- C (Fd-3m), Al on C's site next to S on C's site, charge 0, spin 1/2, about Cs symmetry, nucleus: C with 4 C at 1.53 to 1.55 Å, 3.02 Å from the atom with the most spin, mean of 2 alike: PBEsol on HSE06 geometries ¹³C isotropic hyperfine parameter a_iso 16.7 MHz, ¹³C anisotropic hyperfine parameter b (A∥ = a + 2b) 0.59 MHz, Voronoi atomic spin population ρ 0.005 electrons
- 3C-SiC (F-43m), Fe on Si's site, 3C polytype, charge -1, spin 5/2, about Td symmetry, nucleus: C with 4 Si at 1.87 to 1.89 Å, 4.77 Å from the atom with the most spin, mean of 12 alike: r²SCAN on HSE06 geometries (remark: in a test radical the isotropic part was over 25% off the all-electron value) ¹³C isotropic hyperfine parameter a_iso 2.73 MHz, ¹³C anisotropic hyperfine parameter b (A∥ = a + 2b) 0.47 MHz